Calculated properties

SiF on Si-terminated tetragonal WSi2(112) in the presence of preadsorbed chlorine (4.8 × 10¹⁴ atoms/cm²), 1.24 nm² cell by rev-vdW-DF2 (remark: this method missed its lab check on clean surfaces) -> reaction energy to form it from the gases HF, SiH4 and H2 -1.42 eV
β-Si3N4(0001) with 6.0 NH2 and 6.0 NH per nm², reaction N-H* + InEt3 → N-InEt2* + C2H6 (first ligand exchange), 1.50 nm² cell by transition-state theory on rev-vdW-DF2//r2SCAN+rVV10 (remark: r2SCAN+rVV10 missed its lab check on barriers) -> log10 surface reaction rate constant (s⁻¹, from the adsorbed state, 100 °C) -2.0, log10 surface reaction rate constant (s⁻¹, from the adsorbed state, 200 °C) 1.2, log10 surface reaction rate constant (s⁻¹, from the adsorbed state, 300 °C) 3.2, log10 surface reaction rate constant (s⁻¹, from the adsorbed state, 400 °C) 4.7
clean Si(001)-2×1, band of the twist of SiH2 bonded to Cl and Ge (one mode per cell) at the reacting site after the step SiH3Cl(g) → SiH2Cl* + H* (at neighbouring atoms of two dimers in one row (bare Si and bare Ge)), 2.4 nm² cell by r2SCAN+rVV10 (remark: the product may have lower forms) -> harmonic frequency ω 676 cm^-1, harmonic freq. (deuterated, H → D) 487 cm^-1
aluminum antimonide (AlSb) (space group F-43m), decohesion between adjacent (111) planes, cut between atomic planes 2.67 Å apart, with Al outermost on one side and Sb on the other by r²SCAN -> normal traction Tn at rigid opening δ = 0.15 Å 6.68 GPa, normal traction Tn at rigid opening δ = 0.3 Å 10.4 GPa, normal traction Tn at rigid opening δ = 0.45 Å 12.3 GPa, normal traction Tn at rigid opening δ = 0.6 Å 13.0 GPa, normal traction Tn at rigid opening δ = 0.66 Å 13.1 GPa, normal traction Tn at rigid opening δ = 0.8 Å 12.9 GPa
5-atom Pd cluster on TiN(111) terminated by a complete O layer at the positions of the next N layer, unreacted with the surface by PBEsol (remark: the same calculation in r2SCAN+rVV10 missed its lab check; an idealized termination) -> total energy difference, heaped or upright configuration minus flat-lying configuration -1.26 eV
amorphous Ga2O3, Ga atom (neighbours O at 1.77, 1.84, 1.89 and 1.93 Å; nearest metal Ga at 3.11 Å; 2.41 Å from the defect) at interstitial H (charge +1; as a hydroxyl; nearest metals Ga at 2.4 Å, Ga at 2.5 Å, Ga at 2.7 Å, Ga at 3.0 Å and Ga at 3.5 Å) by r²SCAN (remark: such values missed their lab check; a learned potential made the glass; includes a lasting rearrangement of the glass) -> ⁷¹Ga quadrupolar coupling constant C_Q -23.9 MHz, quadrupolar asymmetry parameter ηQ 0.77
MoOCl3* on H-precovered Mo(110), 10.7 H nm⁻², 1.12 nm² cell by rev-vdW-DF2 (remark: it may split as it lands) -> shortest Mo(adsorbate)–Mo(surface) bond length 2.39 Å, nearest surface Mo distance from adsorbate Cl 2.58 Å, nearest surface Mo distance from adsorbate O 2.08 Å, longest Mo–Cl bond in the adsorbed species 2.57 Å, d_Mo–O of the adsorbed species 2.07 Å
Ge(111), with one H on each top Ge atom, etch step (*Ge)GeF3 → *GeF + GeF2(g) (GeF2 leaving; once the site has reacted with 2 HF), 1.25 nm² cell by r2SCAN+rVV10 (remark: its k-points omit Γ, so the gap may be too wide; may include the relief of strain in an etched pit) -> position of the slab's highest occupied electronic level after the step and loss of any gaseous product (vacuum level set to zero) -4.88 eV, lowest unoccupied orbital energy ε_LUMO of the slab relative to E_vac (post-step, any volatile product removed) -3.28 eV
Ge_i in amorphous W50Si20N30, relaxed from the largest voids, mean over sites by PBEsol on r2SCAN geometries (remark: the same calculation in r2SCAN missed its lab check; a learned potential made the glass; the glass settled further at some sites; some hops end in hardly any well; a lower path may be missing; other atoms move most in some hops; single hops understate the barrier to diffusion) -> smallest single-jump activation barrier 2.03 eV, dissolution energy at the saddle point of the lowest-barrier hop, relative to bulk Ge 2.21 eV
regular Si–O bond in the interfacial region of HfSiO4 on Si(001), 0.1 Å into the Si from interface 1, the upper (001) face of Si against HfSiO4, total charge 0, reaction: Si-O + HF → Si-F + H-O by HSE06 + transition-state theory with a kT/h prefactor (remark: one path at one site in one model; an end point may not be fully relaxed; more than one step, with one saddle converged; not checked against measurements) -> log10 of the ZPE-corrected forward rate constant in s⁻¹ at 125 °C -8.5, log10 of the ZPE-corrected forward rate constant in s⁻¹ at 400 °C 0.5
monoclinic (P21/c) ZrO2 with Y on 6.25% of the cation sites and V on 6.25% of the cation sites, stress-free, one quasi-random Zr28Y2V2O64 cell by PBEsol (remark: not checked against measurements) -> min(apc, bpc, cpc) 5.121 Å, intermediate pseudocubic lattice parameter 5.189 Å, largest pseudocubic lattice parameter 5.336 Å
Si dangling bond back-bonded to two Si and one O near the SiO2/Si(001) interface, 1.2 Å into the Si from interface 1, total charge 0, reaction: Si-H → bare Si + H on a nearby anion by HSE06 (remark: one path at one site in one model; this method missed its lab check) -> activation barrier in the forward direction 3.08 eV
amorphous In-Ga oxide (In:Ga = 2:1), Ga atom (bonded to 4 O; 3.02 Å from the defect) at interstitial H (charge -1; as H on metal; nearest metals In at 1.8 Å, In at 1.8 Å, Ga at 3.0 Å, Ga at 3.1 Å and In at 3.3 Å) by r²SCAN (remark: such values missed their lab check; a learned potential made the glass; usually not the lowest form at this charge) -> ⁷¹Ga quadrupolar coupling constant C_Q -14.0 MHz, quadrupolar asymmetry parameter ηQ 0.76
hydroxylated m-ZrO2(-111) at a bridging OH coverage of 4.5 nm⁻², surface O atom (bonded to H and Zr, and to Si of the adsorbate; 0.1 Å above the adsorbate-free surface's top heavy atom) beside intact adsorbed Si2H6, coverage 0.75 per nm² by PBEsol ΔSCF on r2SCAN+rVV10 geometries (remark: its lab check passed, but had no case like this; a bond of the surface opens) -> O 1s BE (vs. E_vac of the adsorbate-free surface, one-point calibration to experiment) 536.64 eV, O 1s chemical shift referenced to the substrate's own O 1s line 1.81 eV
polar o-Hf0.5Zr0.5O2 with 3.12% of the cations replaced by Sr and 1.56% of the O sites left vacant as compensation, clamped to the polar phase's (001) plane at +2% biaxial strain, in its own lowest orientation, one quasi-random Zr16Hf15SrO63 cell by r2SCAN+rVV10 -> mean Bader net atomic charge on strontium 1.60 e, mean Bader net atomic charge on hafnium 2.73 e, mean Bader net atomic charge on zirconium 2.69 e, mean Bader net atomic charge on oxygen -1.36 e
gaseous Mn(O2CH), name: (formato)manganese by G0W0@ωB97X-D3(BJ)//ωB97X-D3(BJ) (remark: not checked against measurements) -> ionisation energy of occupied level 1, counted from the highest, degenerate levels grouped 7.6 eV, ionisation energy of occupied level 2, counted from the highest, degenerate levels grouped 10.9 eV, ionisation energy of occupied level 3, counted from the highest, degenerate levels grouped 11.5 eV, ionisation energy of occupied level 4, counted from the highest, degenerate levels grouped 12.2 eV, ionisation energy of occupied level 5, counted from the highest, degenerate levels grouped 12.3 eV, ionisation energy of occupied level 6, counted from the highest, degenerate levels grouped 13.6 eV
bixbyite indium oxide, Mg-on-In substitution adjacent to an Al-on-In substitution, charge 0, spin 1/2, on the In site with 6 O at a mean 2.18 Å and the In site with 6 O at a mean 2.19 Å, about C1 symmetry, nucleus: In with 6 O at 2.10 to 2.26 Å, 3.93 Å from the atom with the most spin by DD-PBE0 on HSE06 geometries (remark: a lower, rearranged state exists; the isotropic part lacks core polarization) -> isotropic part of the ¹¹⁵In hyperfine interaction -30.9 MHz, ¹¹⁵In dipolar hyperfine coupling T (A∥ = A_iso + 2T) 0.24 MHz
Ag in place of one Ti atom 1.1 Å below the Si/Ti-terminated Ti5Si3(0001) surface by RPBE on rescaled rev-vdW-DF2 geometries (remark: the same calculation in rev-vdW-DF2 missed its lab check on pure metals) -> Ag_Ti defect formation energy with chemical potentials from solid Ag and solid Ti 2.15 eV, segregation energy ΔE_seg referenced to a like site 3.8 Å beneath the surface (negative values favour this site) -0.03 eV
the reaction C2H2* → CHC* + H* on Ir(100) by harmonic transition-state theory on optB88-vdW//rev-vdW-DF2 (remark: the same calculation in rev-vdW-DF2 missed its lab check on barriers) -> base-10 logarithm of the forward reaction rate constant in s⁻¹ at 200 °C 3.9, base-10 logarithm of the forward reaction rate constant in s⁻¹ at 300 °C 5.6, base-10 logarithm of the forward reaction rate constant in s⁻¹ at 400 °C 6.8, log10(k_rev/s⁻¹) at 300 °C, per site at unit coverages 6.5, log10 of the reactive sticking coefficient at 300 °C 0.0
first transition state of Mo-O bond breaking in the aqueous etching of MoO3 by HF (modeled with the MoO2(OH)-OMoO2OH cluster), no further explicit waters, etchant at 1 mol/L, a path on which the metal first binds the new group; at this point: Mo-F forms and H transfer by ωB97M-V/SMD//B3LYP-D4 -> Wiberg index of the scissile Mo–O bond to the leaving group 0.53, IAO net charge q(Mo) of the central atom 1.94 e, IAO atomic charge on the departing O atom -0.75 e, Wiberg bond order (WBO) of the forming molybdenum–fluorine bond 0.21
W adatom on freestanding 1L-WS2 (2H, biaxial strain ε = +4%) by r2SCAN+rVV10 (remark: a further charge may be stable) -> preferred charge state when the Fermi level lies at the middle of the band gap 0.00 e
an extra W atom in amorphous Al3O3N, charge +1, mean over cells' lowest sites by r²SCAN (remark: a learned potential made the glass) -> atoms-in-molecules (AIM) charge on W 0.66 e, total spin magnetic moment 3 μB
amorphous InGaZnO4 with 6.9 OH per nm², band of the bend of OH bonded to two Zn (mixed with the Mo-O stretch of O bonded to Ga and Mo; one mode per cell) at the reacting site before the step O-H* + O-MoO2Cl* → (O)2MoO2* + HCl (earlier: MoO2Cl2 binds at O-H and loses Cl as HCl), 1.2 nm² cell by rev-vdW-DF2 (remark: such values missed their lab check in r2SCAN+rVV10; one small patch, and a learned potential made the glass) -> harmonic frequency ω 788 cm^-1
BN (space group F-43m), interstitial B, net spin 1 μB at charge 0 and 0 μB at charge -1 by DD-r2SCAN (remark: such values missed their lab check) -> Franck–Condon shift dFC in charge state 0, from the geometry of charge state -1 0.54 eV, mean number of phonons emitted (Huang–Rhys factor) on relaxing in charge state 0 from the charge -1 geometry 3.9, effective phonon energy ħΩ in charge state 0, along the 0/-1 configuration coordinate 131 meV, Franck–Condon shift dFC in charge state -1, from the geometry of charge state 0 0.53 eV, mean number of phonons emitted (Huang–Rhys factor) on relaxing in charge state -1 from the charge 0 geometry 3.8, effective phonon energy ħΩ in charge state -1, along the 0/-1 configuration coordinate 132 meV
normal-density amorphous SiO2 generated by bond switching, reaction Si-O + HCl → Si-Cl + H-O of one molecule with one Si-O bond, at one 1.64 Å bond picked for a low transition state, with the attacked Si bonded to 4 O, and the leaving O to 2 Si at an angle of 113° to the bond, in the product by r2SCAN+rVV10 (remark: the glass is a bond-switching model) -> Bader effective charge of the Si being attacked 3.20 e, QTAIM charge of the leaving O atom -1.48 e, Bader charge q of the Cl from the incoming molecule -0.74 e, QTAIM charge of the transferred H atom 0.64 e
GaN(0001) with NH2 (θ = 0.75) and NH3 (θ = 0.25) coadsorbed on separate surface Ga atoms, etch step *Ga + *NH2 + HF(g) + NH3(g) → *Ga-F + NH3(g) + NH3(g) (HF turning NH2 into NH3, with NH3 as the proton's relay), 1.05 nm² cell by HSE06-D3(BJ)//r2SCAN+rVV10 (remark: not checked against measurements; includes a rearrangement after desorption; the polar slab has an unscreened field) -> energy required to desorb both product molecules into the gas phase -0.81 eV
the reaction NO* → N* + O* on Si-terminated HfSi(210) (axes b < c < a) by harmonic transition-state theory on r2SCAN+rVV10//rev-vdW-DF2 (remark: the same calculation in rev-vdW-DF2 missed its lab check on barriers) -> base-10 logarithm of the forward reaction rate constant in s⁻¹ at 200 °C 6.8, base-10 logarithm of the forward reaction rate constant in s⁻¹ at 300 °C 8.0, base-10 logarithm of the forward reaction rate constant in s⁻¹ at 400 °C 8.8, log10(k_rev/s⁻¹) at 300 °C, per site at unit coverages -21.1
Si2H6* → 2 SiH3* step on MoSi2(112) (tetragonal, Si-terminated) at an Mo precoverage of 19.4 atoms per nm², 1.24 nm² cell by harmonic transition-state theory on optB88-vdW//rev-vdW-DF2 (remark: the same calculation in rev-vdW-DF2 missed its lab check on clean surfaces' barriers; the surface itself rearranges; the layer rearranges into a lower form than its reference; an adsorbed state may be short-lived; it may split as it lands; the path may rise further; only an estimate, as no saddle converged; further bonds break past the saddle) -> base-10 logarithm of the forward reaction rate constant in s⁻¹ at 200 °C 8.6, base-10 logarithm of the forward reaction rate constant in s⁻¹ at 300 °C 9.0, base-10 logarithm of the forward reaction rate constant in s⁻¹ at 400 °C 9.3
gaseous Sn(OH)(OiPr), name: hydroxo(isopropoxo)tin by binary-encounter-Bethe (BEB) theory on G0W0 levels//ωB97X-D3(BJ) (remark: this method missed its lab check) -> maximum total electron-impact ionization cross section 16.6 Å²
[MoO(C4H4O6)(OH)(H2O)2]⁰(aq), octahedral, doublet, ligand bound by 1 alcohol O and 1 carboxyl O, protonated at alcohol O and carboxyl O; ligand, in any protonation state: L-tartrate by B3LYP-D4/C-PCM with 12 explicit outer waters -> average of the Mo–O(alcohol) bond lengths 2.001 Å, Mo–O(ligand carboxyl) bond distance (mean) 2.042 Å, average Mo–O(oxo) bond length 1.684 Å, average Mo–OH bond length 1.956 Å, Mo–water bond distance (avg.) 2.253 Å, hydrogen-bond number NHB (donor: solute, acceptor: outer waters) 5
magnesium oxide (MgO), Mg vacancy defect adjacent to a F-on-O substitution, charge 0, spin 1/2, about C4v symmetry by DD-PBE0 on HSE06 geometries (remark: HSE06, which gave the structure, may spread the hole too far) -> net spin magnetization summed over all F sites 0.00 electrons, net spin magnetization summed over all Mg sites -0.01 electrons, net spin magnetization summed over all O sites 1.01 electrons
gallium arsenide (GaAs), Se-on-As substitution adjacent to an As antisite on the Ga site, charge +1, atom: Se with 3 Ga at 2.45 to 2.46 Å and 1 As at 3.02 Å, part of the defect by HSE06 ΔSCF on r2SCAN geometries (remark: such values missed their lab check, which had only other elements; one k-point can split like atoms by about 0.3 eV) -> ΔEB(Se 3d) relative to Se_As (q = +1) -0.89 eV